1. K2 Ni1 Se4 Ta1 [C2/c], carriers: holes: DFT-HSE06 (remark: without spin-orbit coupling) smallest eigenvalue of the HSE06 hole effective mass tensor 1.29 mₑ, maximum effective mass of holes over all directions with the HSE06 hybrid functional 33.54 mₑ, assured valence-band density of states effective mass at the HSE06 level 5.12 mₑ, N_v*K* for holes (HSE06) 1.7, assured HSE06 complexity factor for holes 1.7, smallest HSE06-calculated vertical energy distance from the hole band to the next band near the VB edge 0.01 eV
2. Al2 Ga4 O9 [P-3c1], carriers: holes: DFT-HSE06 smallest eigenvalue of the HSE06 hole effective mass tensor 2.15 mₑ, maximum effective mass of holes over all directions with the HSE06 hybrid functional 2.22 mₑ, assured valence-band density of states effective mass at the HSE06 level 3.13 mₑ, N_v*K* for holes (HSE06) 5.2, assured HSE06 complexity factor for holes 2.0, smallest HSE06-calculated vertical energy distance from the hole band to the next band near the VB edge 0.02 eV
3. Ca3Al2As4 [C2/c], carriers: holes: DFT-HSE06 smallest eigenvalue of the HSE06 hole effective mass tensor 0.16 mₑ, maximum effective mass of holes over all directions with the HSE06 hybrid functional 0.72 mₑ, HSE06 hole DOS mass 0.37 mₑ, assured valence-band density of states effective mass at the HSE06 level 0.37 mₑ, N_v*K* for holes (HSE06) 1.2, assured HSE06 complexity factor for holes 1.2
4. Ag1 In2 Sb1 Te2 [Cm], carriers: holes: DFT-HSE06 smallest eigenvalue of the HSE06 hole effective mass tensor 0.21 mₑ, maximum effective mass of holes over all directions with the HSE06 hybrid functional 1.04 mₑ, assured valence-band density of states effective mass at the HSE06 level 0.32 mₑ, N_v*K* for holes (HSE06) 0.8, assured HSE06 complexity factor for holes 0.8, smallest HSE06-calculated vertical energy distance from the hole band to the next band near the VB edge 0.06 eV
5. Cd2SeS [Pna21], carriers: holes: DFT-HSE06 smallest eigenvalue of the HSE06 hole effective mass tensor 0.91 mₑ, maximum effective mass of holes over all directions with the HSE06 hybrid functional 1.20 mₑ, assured valence-band density of states effective mass at the HSE06 level 1.03 mₑ, N_v*K* for holes (HSE06) 1.0, assured HSE06 complexity factor for holes 1.0, smallest HSE06-calculated vertical energy distance from the hole band to the next band near the VB edge 0.03 eV